Calculated properties

According to rev-vdW-DF2, H–N bond cleavage in adsorbed NH, leaving H* and N*, on NbSi$_{2}$(10$\bar{1}$2) with Si termination has a N-H separation at the saddle point for the dissociating bond of 1.51 Å, a magnitude of the imaginary frequency at the transition state in the rigid-slab approximation of 1375 cm⁻¹, a q$_{ads}$(TS), net Bader charge of -1.90 e and a zero-point energy contribution to the forward activation barrier of -0.18 eV.
At the r²SCAN + transition-state theory level, O-site vacancy in amorphous quaternary In–Ga–Zn–O, In:Ga:Zn = 4:2:3 (number of atoms: 168, sample index: 1) (remark: a learned potential made the glass; not checked against measurements) shows a base-10 logarithm of the defect diffusivity in cm²/s at 100 °C in the +2 charge state of -19.6, a base-10 logarithm of the defect diffusivity in cm²/s at 200 °C in the +2 charge state of -15.9, a base-10 logarithm of the defect diffusivity in cm²/s at 300 °C in the +2 charge state of -13.4 and a base-10 logarithm of the defect diffusivity in cm²/s at 400 °C in the +2 charge state of -11.7.
At the DFT-r2SCAN level, RhAl (CsCl prototype), Σ3 (112)[1$\bar{1}$0] symmetric tilt GB, F interstitial (best interstitial site found, one segregated atom per 0.87 nm² of boundary plane) (remark: not checked against measurements) shows an E$_{seg}$ relative to a bulk RhAl interstitial site (negative = bound) of -1.61 eV.
According to transition-state theory on HSE06-D3(BJ)//r²SCAN+rVV10, the reaction [C4H11O2Si]* + Mo(CO)6 → [C4H11O2Si]Mo(CO)5* + CO at a full inhibitor layer of butyltrihydroxysilane (bound by Si(nBu)(OH)3 + H* → SiC4H11O2* + H2O; 2.8 per nm²), less one molecule per cell, on amorphous SiO$_{2}$ surface with an OH density of 4.1 nm⁻² (at a gas pressure of 10 Pa, in a 1.45 nm² simulation cell) (remark: not checked against measurements; one patch of a glass that a learned potential made; the slab has a lower form; with estimated vibrations) has an Arrhenius activation energy of the surface reaction starting from the adsorbed state at 250 °C of 1.40 eV, a log k (base 10, k in s⁻¹) for the surface reaction from the adsorbed state at 250 °C of -0.9, a log10 of the reverse rate constant in s⁻¹ at 250 °C of 7.8 and a log10 of the probability of reaction per gas-surface collision at 250 °C of -10.2.